First-principles data

crystal & case & method & remark & distance from the attacked Si to the leaving H [Å] & distance from the attacked Si to the molecule's Br [Å] & distance from the molecule's Br to the transferred H [Å] & distance from the leaving H to the transferred H [Å] \\
\hline
silicon-rich hydrogenated amorphous silicon nitride (SiN:H) with 13% H (modelled as Si52N56H16) & reaction Si-H + HBr → Si-Br + H2 of one molecule with one Si-H bond, at one 1.49 Å bond picked as typical, with the attacked Si bonded to 2 H and 2 N, and the leaving H to 1 Si, with the molecule beside it, before it reacts & r2SCAN+rVV10 & the glass is a bond-switching model & 1.48 & 2.92 & 1.49 & 2.17 \\